First-principles data

Task: estimate the r²SCAN+rVV10 result for a self-trapped electron polaron in BaB2Se4 (Cc).
Answer: trapping energy 0.01 eV, level below conduction band 0.63 eV, distortion energy 0.62 eV and hopping barrier 0.01 eV

Q: What does r2SCAN give for a self-trapped hole polaron in cuspidine (Ca4Si2O7F2)?
A: The trapping energy is 1.17 eV, the level above valence band is 2.74 eV and the distortion energy is 1.57 eV.

Task: estimate the r²SCAN+rVV10 result for a self-trapped electron polaron in WMoTe2Se2 (P-6m2) (remark: no self-trapped carrier was found).
Answer: trapping energy 0.00 eV

Q: What does r²SCAN+rVV10 give for a self-trapped electron polaron in rock-salt BaTe (remark: no self-trapped carrier was found)?
A: The trapping energy is 0.00 eV.

Q: What does r²SCAN+rVV10 give for a self-trapped electron polaron in PdGeO4 (C2/m)?
A: The trapping energy is 0.22 eV, the level below conduction band is 0.95 eV, the distortion energy is 0.73 eV and the hopping barrier is 0.22 eV.

Task: estimate the r²SCAN+rVV10 result for a self-trapped electron in Rb2Hg2SnTe4 (C2/m) (remark: no self-trapped carrier was found).
Answer: trapping energy 0.00 eV

Task: estimate the r²SCAN+rVV10 result for a self-trapped electron polaron in ordered Mg0.75Hg0.25Se (Pmn21) (remark: no self-trapped carrier was found).
Answer: trapping energy 0.00 eV

Task: estimate the r2SCAN result for a self-trapped electron polaron in ordered Ga0.75Al0.25N (Cm) (remark: no self-trapped carrier was found).
Answer: trapping energy 0.00 eV

Task: estimate the r²SCAN+rVV10 result for a self-trapped electron polaron in Ag2CdSnSeS3 (Cm) (remark: no self-trapped carrier was found).
Answer: trapping energy 0.00 eV

Task: estimate the r2SCAN result for a self-trapped electron polaron in Ga27As26N (P1) (remark: no self-trapped carrier was found).
Answer: trapping energy 0.00 eV

Task: estimate the r2SCAN result for a self-trapped electron in BiBO3 (P21/c).
Answer: trapping energy 0.75 eV, level below conduction band 2.32 eV, distortion energy 1.57 eV and hopping barrier 0.30 eV

Task: estimate the r2SCAN result for a self-trapped electron polaron in Ca2Al2Sn2O9 (Pbcn) (remark: no self-trapped carrier was found).
Answer: trapping energy 0.00 eV

Task: estimate the r²SCAN+rVV10 result for a self-trapped electron polaron in L-SbOF.
Answer: trapping energy 0.73 eV, level below conduction band 2.92 eV, distortion energy 2.19 eV and hopping barrier 0.48 eV

Q: What does r²SCAN+rVV10 give for a self-trapped hole polaron in KTbS2 (R-3m) (remark: no self-trapped carrier was found)?
A: The trapping energy is 0.00 eV.

Task: estimate the r2SCAN result for a self-trapped hole polaron in Ag2HgGeS4 (I-42m) (remark: no self-trapped carrier was found).
Answer: trapping energy 0.00 eV

Q: What does r2SCAN give for a self-trapped hole polaron in defect chalcopyrite ZnGa2Se4 (remark: no self-trapped carrier was found)?
A: The trapping energy is 0.00 eV.

Task: estimate the r2SCAN result for a self-trapped hole polaron in BaCu2GeS4 (P3121) (remark: no self-trapped carrier was found).
Answer: trapping energy 0.00 eV

Q: What does r2SCAN give for a self-trapped electron in Mg2ZnP2 (P3m1) (remark: no self-trapped carrier was found)?
A: The trapping energy is 0.00 eV.

Task: estimate the r2SCAN result for a self-trapped electron polaron in BaW2TeO9 (P21).
Answer: trapping energy 0.67 eV, level below conduction band 1.51 eV, distortion energy 0.84 eV and hopping barrier 0.26 eV

Q: What does r2SCAN give for a self-trapped hole polaron in monoclinic Ga2S3?
A: The trapping energy is 0.10 eV, the level above valence band is 0.61 eV and the distortion energy is 0.51 eV.

Task: estimate the r2SCAN result for a self-trapped electron in Ba3P6O6N8 (P-3).
Answer: trapping energy 1.42 eV, level below conduction band 4.93 eV and distortion energy 3.51 eV

Q: What does r2SCAN give for a self-trapped hole in K4Na2Si6O15 (C2/c)?
A: The trapping energy is 1.21 eV, the level above valence band is 2.73 eV, the distortion energy is 1.52 eV and the hopping barrier is 0.50 eV.

Q: What does r2SCAN give for a self-trapped hole in LiN3 (C2/m)?
A: The trapping energy is 0.56 eV, the level above valence band is 1.48 eV, the distortion energy is 0.92 eV and the hopping barrier is 0.05 eV.

Task: estimate the r²SCAN+rVV10 result for a self-trapped electron polaron in Cd2Ge2As3P (C2) (remark: no self-trapped carrier was found).
Answer: trapping energy 0.00 eV

Q: What does r²SCAN+rVV10 give for a self-trapped hole polaron in CsTbZnSe3 (Cmcm) (remark: no self-trapped carrier was found)?
A: The trapping energy is 0.00 eV.

Task: estimate the r2SCAN result for a self-trapped electron polaron in pseudowollastonite-type YSiO2N (C2/c) (remark: By its imaginary polar vibration the perfect crystal would distort at 0 K, and these numbers are for the undistorted form).
Answer: trapping energy 0.35 eV, level below conduction band 1.73 eV and distortion energy 1.38 eV

Task: estimate the r2SCAN result for a self-trapped hole in HgPbP14 (Pnma) (remark: no self-trapped carrier was found).
Answer: trapping energy 0.00 eV

Q: What does r2SCAN give for a self-trapped hole polaron in rock-salt YN (remark: no self-trapped carrier was found)?
A: The trapping energy is 0.00 eV.

Task: estimate the r²SCAN+rVV10 result for a self-trapped hole polaron in Rb2Mg5As4 (Cmcm) (remark: no self-trapped carrier was found).
Answer: trapping energy 0.00 eV

Q: What does r²SCAN+rVV10 give for a self-trapped hole in C9H21P (P-1)?
A: The trapping energy is 0.42 eV, the level above valence band is 1.07 eV and the distortion energy is 0.65 eV.

Q: What does r2SCAN give for a self-trapped hole polaron in Sr2GeO4 (Fddd)?
A: The trapping energy is 0.73 eV, the level above valence band is 2.05 eV and the distortion energy is 1.32 eV.

Q: What does r²SCAN+rVV10 give for a self-trapped hole in AgAlTeSe (I212121) (remark: no self-trapped carrier was found)?
A: The trapping energy is 0.00 eV.